Crystal	Symmetry	System	Theory	Vacuum work function [eV]
(010)-oriented TaNbWC$_{3}$ surface	Imm2	6.7 Å film	RPBE	3.58